Computed values

AlGaSSe, atomically thin sheet
functional: CHGNet 0.3.0 (machine-learned potential)
enthalpy of mixing from the two-dimensional end members Al2SeS and Ga2SeS of the same structure type: -8.470 meV per atom

Cd4Se3Te5Zn4 [Pm]
functional: HSE06@PBE
calculated bandgap energy: 1.31 eV

NbS7SeW3 [Pm]
functional: PBE+D3(BJ)
a: 5.558 angstrom
b: 3.206 angstrom
unit cell dimension c: 12.06 angstrom

SiSn(10-10) surface [P63mc], hydrogen-terminated film, 7.4 Å thick
functional: GGA-PBE
ionisation energy: 4.64 eV

AgGeN4Sc2 [P-6m2], In_Sc defect, site fraction 1/8
functional: PET-MAD-S 1.6 (machine-learned potential)
substitutional energy: 4.37 eV

Li2ClF [P4/mmm], (110) surface, 7.1 Å film
functional: LDA
ionisation energy: 7.55 eV

Heusler TiRu2Al [Fm-3m], neutral Ti-on-Ru antisite, 32-atom cell, from the pure elements
functional: LDA
defect formation energy: 0.59 eV

tetragonal WO3 [P4/ncc], (100) surface, 5.3 Å film
functional: GGA-PBEsol
calculated bandgap energy: 2.54 eV
experimental value: bulk WO3 (P21/c): band gap 2.7 eV

AuCuInLu [F-43m]
functional: r²SCAN
heat of formation: -0.54 eV per atom

LiNbO3-type InFeO3 [R3c], Cd substituting for Fe, 25% Cd
functional: HSEsol
remark: not the ground state
maximum site-projected spin moment: 4.198 Bohr magnetons

GeN2OSi(100) surface [P21], film thickness 19.3 Å
functional: revPBE
E_vac − E_CBM: 3.61 eV

In5AlN6 [P3m1], neutral N vacancy (site 6 of 6), 36-atom cell
functional: GGA-PBE
calculated largest energy gap near the Fermi level: 0.416 eV
calculated energy gap between occupied and unoccupied states: 0.000 eV

MgSn2GeO4 [Pm]
functional: rVV10
remark: doubtful: the cell and its end members may not have kept one structure
alloy formation enthalpy from the Amm2 parent compounds MgSn3O4 and MgGe3O4: 7.357 meV per atom

Al6As6GaP [Imm2]
functional: SCAN
calculated largest energy gap near the Fermi level: 1.700 eV
calculated energy gap between occupied and unoccupied states: 1.700 eV

Sn4S6TeSe [Pm]
functional: PBE+D3(BJ)
average distance d_avg from Se to the 3 nearest atoms: 2.702 angstrom
average distance d_avg from Te to the 3 nearest atoms: 2.916 angstrom

Al5As5Ga3Sb3 [Cm]
functional: GGA-PBE
average volume per atom: 26.0 Å³/atom